First-principles data

## a-SiO$_{2}$ with OH coverage of 4.1 nm⁻², N atom (in C2H8NSi; bonded to 2 C and Si; accepting an H bond from O) of the adsorbed product of the step O-SiH(NMe2)2* → O-SiH2(NMe2)* + MeN=CH2 (earlier: SiH(NMe2)3 binds at O-H and loses NMe2 as HNMe2), θ = 0.69 nm⁻²
HSE06 ΔSCF on r2SCAN+rVV10 geometries results
remark: not checked against measurements; one small patch, and a learned potential made the glass; the surface is metastable, as it has a lower form; the product may have lower forms
shift in nitrogen 1s binding energy from that of nitrogen bonded to 2 C and Si in tris(dimethylamino)silane vapour: 1.07 eV

## wurtzite GaN, defect pair of phosphorus replacing nitrogen and a native gallium interstitial, charge +3, atom: N with 5 Ga at 1.98 to 2.11 Å, 2.0 Å from the defect
r2SCAN ΔSCF results
remark: such values missed their lab check
N 1s XPS chemical shift relative to the defect-free host: 1.74 eV
initial-state component of the nitrogen 1s XPS chemical shift, referenced to the defect-free host: 1.98 eV
final-state contribution to the N 1s core-level shift relative to the perfect crystal: -0.24 eV

## wurtzite AlN (P63mc), Ge on Al's site, charge -1, atom: N with 3 Al at 1.86 to 1.88 Å and 1 Ge at 2.02 Å, 2.0 Å from the defect
r2SCAN ΔSCF results
remark: such values missed their lab check
N 1s XPS chemical shift relative to the defect-free host: -0.72 eV
initial-state component of the nitrogen 1s XPS chemical shift, referenced to the defect-free host: -0.31 eV
final-state contribution to the N 1s core-level shift relative to the perfect crystal: -0.41 eV

## NH$_{2}$/NH-terminated β-Si$_{3}$N$_{4}$(0001) with 6.0 NH$_{2}$ nm⁻² and 6.0 NH nm⁻², N atom (in C2H7AlN; bonded to 2 H and Al; accepting 3 H bonds from N) of the adsorbed product of the step N-AlEt2* + NH3 → N-AlEt(NH2)* + C2H6 (earlier: AlEt3 monomer binds at N-H and loses Et as C2H6), θ = 0.67 nm⁻²
r2SCAN ΔSCF on r2SCAN+rVV10 geometries results
remark: not checked against measurements; the product may have lower forms
ΔE$_{B}$(N 1s) relative to N bound to 3 H in NH$_{3}$(g): -3.80 eV
initial-state part of BE(N 1s) − BE(1s of N bonded to 3 H in NH$_{3}$ gas): -1.40 eV
core-hole screening part of the N 1s CLS relative to N coordinated to 3 H in an isolated NH$_{3}$ molecule: -2.40 eV

## a-HfO$_{2}$ with OH coverage of 6.7 nm⁻², N atom (in C11H24HfN3; bonded to 2 C and Hf; one of 2 alike) of reacted HfCp(NMe2)3 (split into C9H17HfN2 (on O) and C2H7N (with H from the slab, with no bond to the surface)), θ = 0.84 nm⁻²
PBEsol ΔSCF on r2SCAN+rVV10 geometries results
remark: not checked against measurements; one small patch, and a learned potential made the glass; other products may be lower
XPS N 1s chemical shift referenced to N bonded to 2 C and one Hf in gaseous tris(dimethylamido)cyclopentadienylhafnium: -1.67 eV

## adsorbate-free Ru(0001), N atom (in C6H18N3Sn; bonded to 2 C and Sn) of reacted Sn(NMe2)4 (split into C6H18N3Sn (on Ru) and C2H6N (on Ru)), θ = 0.99 nm⁻²
PBEsol ΔSCF on r2SCAN+rVV10 geometries results
remark: not checked against measurements; other products may be lower; the hole is probably overscreened in this small cell; a charge-transfer final state, so the main line may lie higher
N 1s core-electron binding energy shift (ΔCEBE) relative to N attached to 2 C and one Sn in gaseous TDMASn, corrected by adding the work function of the surface without adsorbates: -0.24 eV

## uncovered (111) face of CoSi$_{2}$ with a terminal silicon–cobalt–silicon trilayer, N atom (in C6H18N3Sn; bonded to 2 C and Sn, and to Si of the surface; one of 2 alike) of reacted Sn(NMe2)4 (split into C6H18N3Sn (on Co and Si) and C2H6N (on Si)), θ = 0.91 nm⁻²
RPBE ΔSCF on r2SCAN+rVV10 geometries results
remark: not checked against measurements; other products may be lower
N 1s core-electron binding energy shift (ΔCEBE) relative to N attached to 2 C and one Sn in gaseous TDMASn, corrected by adding the work function of the surface without adsorbates: 0.60 eV

## Si$_{4}$O$_{5}$N$_{2}$ film on the Si(001) substrate, N atom (bonded to 4 Si at 1.78 to 1.89 Å; 1.9 Å from the defect's centre; 0.5 Å into the amorphous Si4O5N2 from the interface) at a Si dangling bond (backed by two N and one O) (charge +1; 1.4 Å into the amorphous Si4O5N2 from the interface) in a stack
PBEsol ΔSCF on HSE06 geometries results
remark: atoms' shifts narrowly missed their lab check; one small model of the interface
N 1s CLS vs. mean BE inside defect-free a-Si$_{4}$O$_{5}$N$_{2}$: 0.99 eV
nitrogen 1s chemical shift excluding final-state screening, referred to the average photoemission line inside the amorphous Si$_{4}$O$_{5}$N$_{2}$ film without the defect: 1.64 eV
final-state contribution to the N 1s core-level shift relative to the mean line inside defect-free amorphous Si$_{4}$O$_{5}$N$_{2}$: -0.65 eV